HSE06-D3(BJ)//r²SCAN+rVV10 predicts that the reaction MoO2Cl2 → MoO2Cl* + Cl* at a full inhibitor layer of aniline (bound by aniline → C6H6N* + H*; 1.7 per nm²) on bare amorphous HfO2 (1.19 nm² cell) (remark: not checked against measurements; in the adsorbed product the ligand only bridges to the surface; one patch of a glass that a learned potential made) has an adsorbed-product state energy with respect to the isolated reactants of -1.40 eV. optB88-vdW//r²SCAN+rVV10 predicts that the reaction Hf(MeCp)2Me2 → C14H19Hf* + H* (by C-H scission; Hf(MeCp)2Me2 = dimethylbis(methylcyclopentadienyl)hafnium) on clean Ru(0001) surface (1.57 nm² cell) (remark: not checked against measurements) has a ΔE_rxn (separated reactants → adsorbed products, surface annealed) of -2.25 eV. r²SCAN+rVV10 gives the reaction Ru(EtCp)2 → C14H17Ru* + H* (by C-H scission, with the H going to the surface's O; Ru(EtCp)2 = bis(ethylcyclopentadienyl)ruthenium) on Mo(110)-(2×1)-O (0.5 ML, threefold hollow sites) (1.12 nm² cell) (remark: not checked against measurements) an adsorbed-product state energy with respect to the isolated reactants of -0.97 eV. RPBE//r²SCAN+rVV10 gives the reaction C12H28NSi* + H2 → SiMe2(nOct)(NMe2) + H* at a full inhibitor layer of (dimethylamino)dimethyl(octyl)silane (bound by SiMe2(nOct)(NMe2) → SiC12H28N* + ½ H2; 1.1 per nm²) on clean TiN(100) surface (1.78 nm² cell) (remark: r2SCAN+rVV10 missed its lab check on layers' densities and losses; the reference surface relaxed to a lower form) an adsorbed-product state energy with respect to the isolated reactants of -0.11 eV, a reaction energy including product desorption, relative to the separated reactants of -1.41 eV and a desorption energy E_des of the gas-phase product of -1.30 eV.